Computed values

## reaction of Ta(CH3O)5 with HCl to form Ta(CH3O)4Cl and CH3OH in the gas phase
ωB97M-V//ωB97X-D3(BJ) results
remark: this method missed its lab check on activation energies
singlet TS enthalpy relative to isolated reactants (T = 298 K): -27.7 kJ mol⁻¹

## monoclinic O2Zr [#14], Cu incorporated on the Zr sublattice, total spin moment of 3 μB in the +2 charge state and 2 μB in the +1 charge state
HSE06 results
remark: the same atoms are lower as another defect; the spin is unsure; such values missed their lab check
effective vibrational quantum ħΩ at charge +2 along the generalized coordinate Q between charge states +2 and +1: 32 meV
relaxation energy in charge state +1, from the equilibrium geometry of charge state +2: 1.26 eV
Huang–Rhys factor in charge state +1, starting from the geometry of charge state +2: 30
effective vibrational quantum ħΩ at charge +1 along the generalized coordinate Q between charge states +2 and +1: 37 meV
free-to-bound emission linewidth at 0 K (electron capture in charge state +2): 0.57 eV

## wurtzite GaN [P63mc], Li on Ga's site next to Mn on Ga's site, in its lowest form at each charge
HSE06 results
remark: not checked against measurements
ΔEf (q = -2, EF = E_VBM) at a hydrostatic volume change ΔV/V0 = -1.5%: 60 meV
ΔEf (q = -2, EF = E_VBM) at a hydrostatic volume change ΔV/V0 = +1.5%: -70 meV
E_form(ε_biax = -2%) − E_form(ε_biax = 0), (001) plane, q = -2, EF = EV: -7 meV
E_form(ε_biax = +2%) − E_form(ε_biax = 0), (001) plane, q = -2, EF = EV: -424 meV
strain-induced shift in formation energy for the lowest-energy defect orientation, uniaxial stress along [100], -1% strain, q = -2, EF = E_VBM: -75 meV
strain-induced shift in formation energy for the lowest-energy defect orientation, uniaxial stress along [100], +1% strain, q = -2, EF = E_VBM: -103 meV

## C-type O3Y2, defect pair of Ge incorporated on the Y sublattice and N incorporated on the O sublattice, 0 charge state, on the yttrium site with 6 oxygen neighbors between 2.25 and 2.33 Å
r²SCAN results
Bader charge on a single O atom at 5.0 Å from the defect centre: -1.46 e

## amorphous Ga-Zn-O with Ga:Zn = 1:2, Zn atom (neighbours O at 1.90, 1.95 and 2.02 Å; H at 1.66 Å; nearest metal Zn at 2.81 Å; 1.66 Å from the defect) at an O vacancy holding one H (charge +1; as H on metal; the missing O was bonded to 4 Zn; nearest metals Zn at 1.7 Å, Zn at 2.0 Å, Zn at 2.2 Å, Zn at 2.7 Å and Zn at 3.2 Å)
r²SCAN results
remark: not checked against measurements; a learned potential made the glass; without the cell's charged background, about 0.2 eV higher per unit of positive charge; with the core hole its sign may differ
initial-state Zn 1s core-level binding energy shift relative to the Zn average in the defect-free film: 0.74 eV
initial-state Zn 1s core-level shift (CLS) from the same atom's binding energy in the pristine structure: 0.71 eV

## oxidative attack of aqueous ClO⁻ on the Si–H bond of SiH3-H, reactants plus 3 explicit H2O, etchant conc. 1 M, multistep oxidative route
r²SCAN-D4/SMD//B3LYP-D4 results
remark: this method missed its lab check
ΔG(separated reactants → reactant complex) at 25 °C: 35.1 kJ mol⁻¹
ΔG of the adduct intermediate with respect to the separate reactants at 25 °C: 48.1 kJ mol⁻¹
ΔG‡_TS2 vs. infinitely separated reactants, H-O formation with Si-H and O-Cl scission, 25 °C: 50.6 kJ mol⁻¹
relative free energy of the product complex (PC) at 25 °C, with the sum of the isolated reactants set to zero: -374.7 kJ mol⁻¹

## alpha-quartz O2Si [#154], defect pair of As incorporated on the Si sublattice and Zr incorporated on the Si sublattice, total spin moment of 1 μB in the 0 charge state and 0 μB in the -1 charge state
HSE06 + one-dimensional multiphonon theory results
remark: one charge is never the lowest (negative U); from an extrapolated curve; other routes probably dominate; such values missed their lab check badly, and real capture can be far faster
direct multiphonon-emission cross section for valence-band hole capture at 300 K, q = -1: 7.8e-20 cm²
direct multiphonon-emission cross section for valence-band hole capture at 150 K, q = -1: 3.1e-20 cm²
direct multiphonon-emission cross section for valence-band hole capture at 450 K, q = -1: 2.6e-19 cm²
hole capture coefficient Cp at 300 K by direct multiphonon capture, initial charge state -1: 4.5e-13 cm³/s
apparent activation energy Eσ for hole capture at charge -1, from the cross-section near 300 K: 0.06 eV

## beta-Ga2O3 [C2/m], C on O's site next to Zn on Ga's site, charge 0, at a 3-fold site of O and a 4-fold site of Ga, C1 symmetry, local vibrational mode: the only one, mainly a stretch of O-C
HSE06 at r²SCAN's lattice results
remark: its lab check passed, but had no case like this; may lie within the host's longitudinal optical band
harmonic vibrational frequency: 927 1/cm

## alpha-Al2O3 [#167], defect pair of Y incorporated on the Al sublattice and Y incorporated on the Al sublattice, charge -1, spin 1/2, about C1 symmetry, nucleus: Al with 6 O at 1.81 to 1.99 Å, 4.73 Å from the atom with the most spin
r²SCAN on HSE06 geometries results
remark: the isotropic part lacks core polarization
isotropic ²⁷Al HFCC: 48.6 MHz
²⁷Al dipolar hyperfine coupling b (A∥ = a_iso + 2b): 1.48 MHz

## amorphous indium gallium zinc oxide with an atomic ratio of In:Ga:Zn = 2:1:2, O atom (neighbours Zn at 1.95 Å (which has 4 O), Ga at 2.07 Å (5 O), In at 2.21 Å (6 O), In at 2.29 Å (6 O); 3.53 Å from the defect) at an O vacancy holding one H (charge +1; as H on metal; the missing O was bonded to 2 Ga and 1 Zn; nearest metals Ga at 1.7 Å, Zn at 2.1 Å, Ga at 2.8 Å, Zn at 2.9 Å and In at 3.4 Å)
HSE06 on r²SCAN geometries results
remark: such values missed their lab check; a learned potential made the glass; includes a lasting rearrangement of the glass
¹⁷O quadrupolar coupling constant C_Q: -2.25 MHz
EFG asymmetry parameter η: 0.44

## amorphous Ga-Zn-O with Ga:Zn = 1:5, Zn atom (bonded to 4 O; 3.07 Å from the defect) at interstitial H (charge -1; as a hydroxyl; nearest metals Zn at 2.2 Å, Zn at 2.4 Å, Zn at 2.4 Å, Zn at 2.4 Å and Zn at 2.8 Å)
HSE06 on r²SCAN geometries results
remark: such values missed their lab check; a learned potential made the glass; it may ionize in a larger cell; metals trap two of the electrons, and in HSE06 such forms are almost never as stable as charge +1; includes a lasting rearrangement of the glass
C_Q(⁶⁷Zn): 15.9 MHz

## gaseous Co(NO), name: nitrosylcobalt
ωB97M-V//ωB97X-D3(BJ) results
remark: a ground state's spin is unsure; spin-contaminated; lacks the spin-orbit correction
energy of the optimised cation relative to the vertically ionised molecule: -0.28 eV
anion relaxation energy (E_relaxed − E_neutral geometry): -0.11 eV

## the reaction CH2CCH* → CH2CC* + H* on Al-terminated Ni2Al3(10-11)
optB88-vdW//rev-vdW-DF2 results
remark: not checked against measurements
reaction energy with each species adsorbed separately: 0.44 eV

## amorphous In-Ga-Zn oxide (In:Ga:Zn = 2:1:1), Zn atom (bonded to 5 O; 3.22 Å from the defect) at interstitial H (charge -1; as a hydroxyl; nearest metals Ga at 2.2 Å, Zn at 2.3 Å, In at 2.4 Å, In at 3.0 Å and In at 3.0 Å)
LAK on r²SCAN geometries results
remark: such values missed their lab check; a learned potential made the glass; it may ionize in a larger cell; metals trap two of the electrons, and in HSE06 such forms are almost never as stable as charge +1
C_Q(⁶⁷Zn): 27.2 MHz

## the reaction SiH3N(CH3)2* → N(CH3)2* + SiH3* on Si-terminated tetragonal MoSi2(112) precovered with 4.0 N(CH3)2 per nm², 1.24 nm² cell
rev-vdW-DF2 results
remark: this method missed its lab check on clean surfaces' barriers; the surface itself rearranges; DFT didn't follow the whole path
transition-state energy relative to the adsorbed reactant: 1.70 eV
transition-state level on the energy profile, with the gas-phase reactant as zero: 1.32 eV

## single Ti atom adsorbed on Mo(211)
transition-state theory on RPBE with r²SCAN+rVV10's prefactor results
remark: the same calculation in r2SCAN+rVV10 missed its lab check on barriers
surface-diffusion hop rate per path, second-lowest-barrier direction, 25 °C: 1.5e-22 s⁻¹
surface-diffusion hop rate per path, second-lowest-barrier direction, 100 °C: 1.3e-15 s⁻¹
surface-diffusion hop rate per path, second-lowest-barrier direction, 250 °C: 1.1e-07 s⁻¹
surface-diffusion hop rate per path, second-lowest-barrier direction, 400 °C: 0.0027 s⁻¹

## a shorted capacitor of polar (Pca21) Hf0.5Zr0.5O2 (001) on Ti-ended TiN(111) and under Pd(111), 8 cation planes thick, ordered alloy, rock-salt TiN and fcc Pd strained to fit the film, abrupt single-domain model, polarization counted from cubic fluorite, polarized toward the top interface, planes counted from the interface that the polarization points away from
r²SCAN+rVV10 results
remark: not checked against measurements; the top electrode is strained by up to 5.4%
polar cation–anion off-centring along the film normal in cation layer 2: 0.36 Å
polar cation–anion off-centring along the film normal in cation layer 3: 0.37 Å
polar cation–anion off-centring along the film normal in cation layer 4: 0.38 Å
polar cation–anion off-centring along the film normal in cation layer 5: 0.38 Å
polar cation–anion off-centring along the film normal in cation layer 6: 0.40 Å
polar cation–anion off-centring along the film normal in cation layer 7: 0.42 Å

## TaC [Fm-3m], Rh on Ta's site
r²SCAN results
remark: not checked against measurements
solution energy of Rh relative to bulk Rh and bulk Ta: 3.69 eV

## Ni2Si [#62], defect pair of a C interstitial defect and a missing Ni atom, vacancy at the Ni 4c site, NN shell Si at 2.32 Å
r²SCAN + defect scattering theory results
remark: not checked against measurements
direction-averaged residual resistivity per atomic percent in the dilute limit: 24.6 μΩ cm per at.%
Δρ0,a/c in the dilute limit: 23.9 μΩ cm per at.%
residual resistivity increase per at.% of defects along [010], dilute limit: 23.2 μΩ cm per at.%
dilute-limit defect resistivity per at.% for current along c: 26.7 μΩ cm per at.%

## TiN [Fm-3m], Ca migration by the vacancy mechanism, on Ti's site, paired with a vacancy of Ti
RPBE on r²SCAN geometries results
remark: not checked against measurements; activation energies built on it missed their lab check
barrier to long-range 3D migration: 3.35 eV
highest saddle-point energy for solute jumps, relative to the most stable solute–vacancy pair: 2.89 eV

## gas-phase dissociative ionization e⁻ + Co(NMe2)2 → Co(NMe2) + NMe2⁺ (rearranged) + 2 e⁻
r²SCAN-D4//ωB97X-D3(BJ) results
remark: not checked against measurements; a ground state's spin is unsure
thermochemical onset at 0 K: 8.90 eV

## Si3N4 on (001) silicon, N atom (bonded to 1 H at 1.02 Å and 2 Si at 1.77 to 1.79 Å; bonded to the added H; 0.4 Å into the Si from the interface) at interstitial H (charge +1; 0.4 Å into the amorphous Si3N4 from the interface) in a stack
HSE06 ΔSCF results
remark: atoms' shifts narrowly missed their lab check; one small model of the interface; a bond of the stack has broken; includes this model's interface dipole
nitrogen 1s binding energy minus its average over the interior of the amorphous Si3N4 lacking the defect: 0.75 eV

## amorphous In-Zn-O with In:Zn = 1:5, O atom (bonded to 1 In and 3 Zn; 3.91 Å from the defect) at an O vacancy (charge 0; the missing O was bonded to 2 In and 2 Zn; nearest metals In at 1.7 Å, Zn at 1.9 Å, Zn at 2.1 Å, In at 2.9 Å and Zn at 3.2 Å)
r²SCAN results
remark: not checked against measurements; a learned potential made the glass; it may ionize in a larger cell; with the core hole its sign may differ
initial-state O 1s core-level binding energy shift relative to the O average in the defect-free film: 0.05 eV
initial-state O 1s core-level shift (CLS) from the same atom's binding energy in the pristine structure: 0.03 eV

## gaseous trifluoroacetic acid (CF3COOH), F atom (bonded to C; one of 3 alike), isolated-molecule calculation
all-electron r²SCAN ΔSCF on r²SCAN+rVV10 geometries results
F 1s XPS chemical shift referenced to the F atom bonded to H in the free HF molecule: 0.27 eV

## bare W(110), surface W atom (bonded to H and 10 W, and to Se of the adsorbate; 0.1 Å above the adsorbate-free surface's top heavy atom) beside reacted H2Se (split into Se (on W) and 2 × H (on W)), coverage 0.88 per nm²
r²SCAN+rVV10 results
remark: other products may be lower
interatomic distance between bonded W and H atoms: 2.03 Å
smallest bonded W–W distance: 2.73 Å
largest bonded W–W distance: 3.19 Å
r(W_surf–Se_ads): 2.85 Å

## cubic GaP, defect pair of a missing P atom and a H interstitial defect, charge state +2, C_3v symmetry
r²SCAN results
H–Ga bond length at the defect (64-site supercell, single k-point): 1.629 Å
net μ_spin: 0 Bohr magnetons

## the reaction SiH3Cl* → SiH3* + Cl* on Si-terminated Mo3Si(110) precovered with 3.0 CO per nm², 1.35 nm² cell
harmonic transition-state theory on optB88-vdW//rev-vdW-DF2 results
remark: the same calculation in rev-vdW-DF2 missed its lab check on clean surfaces' barriers
200 °C forward rate constant, log10(k/s⁻¹): 10.0
300 °C forward rate constant, log10(k/s⁻¹): 10.4
400 °C forward rate constant, log10(k/s⁻¹): 10.8
log10 kb (s⁻¹ per site, unit coverages) at 300 °C: 10.5
common logarithm of the reaction probability per surface collision from the gas phase at 300 °C, layer blocking not included: 0.0

## cubic AlAs, Al antisite on the As site, charge +4, atom: Al with 3 As at 2.63 Å and 6 Al at 2.85 to 3.24 Å, part of the defect
PBEsol ΔSCF on r²SCAN geometries results
remark: such values missed their lab check, which had only other elements; one k-point can split like atoms by about 0.3 eV; less sure, as charge may have moved towards the hole
EB(Al 2p) − EB(Al 2p, perfect crystal): 1.80 eV

## adsorbate-free (100) surface of Si0.5Ge0.5 with p(2×2)-ordered tilted dimers, C atom (in CH3; bonded to 3 H, and to Ge of the surface) of reacted InMe3 (split into CH3In (on Ge and Si), CH3 (on Ge) and CH3 (on Si)), θ = 0.82 nm⁻²
r²SCAN ΔSCF on r²SCAN+rVV10 geometries results
remark: its lab check passed, but had no case like this; one random arrangement of the alloy; other products may be lower
EB(C 1s) (adsorbate-free surface E_vac = 0, calibrated to one experimental line): 289.02 eV

## ferroelectric t-BaTiO3(001) (P4mm) between (001)-oriented platinum plates with no voltage across them, 17 cation planes thick, ending in TiO2, fcc Pt strained to fit the film, abrupt single-domain model, with Nb in place of all the outermost cations at its top interface, polarized toward the top interface, reached by spontaneous reversal from the opposite polarity
LDA on r²SCAN+rVV10 geometries results
remark: not checked against measurements; a band edge may be pinned at the Fermi level; carriers spilled into the film in r2SCAN+rVV10, so barriers and fields reflect a pinned band edge, not the interface in the reference capacitor
shift of the top interface's electron barrier from the stoichiometric interface's (with the stoichiometric capacitor polarized the opposite way): 0.22 eV

## H_i at the Si3N4/GaN interface for both polarities of GaN, 4.7 Å into the amorphous Si3N4 from interface 2, the N face, (000-1), of GaN against Si3N4, bonded to 1 N at charge +1, bonded to 1 Si at charge -1, Fermi level at the VBM of GaN, against H2 molecules
HISS results
remark: one site in one model; not checked against measurements
formation energy for a defect charge of +1: -3.47 eV
formation energy for a defect charge of -1: 3.60 eV

## H-transfer step from adsorbed CH3CH(CH3)O to the Co(0001) surface, CH3CH(CH3)O* → CH3C(CH3)O* + H*
harmonic transition-state theory on r²SCAN+rVV10//rev-vdW-DF2 results
remark: the same calculation in rev-vdW-DF2 missed its lab check on barriers
200 °C forward rate constant, log10(k/s⁻¹): 4.1
300 °C forward rate constant, log10(k/s⁻¹): 5.6
400 °C forward rate constant, log10(k/s⁻¹): 6.7
log10 kb (s⁻¹ per site, unit coverages) at 300 °C: 7.6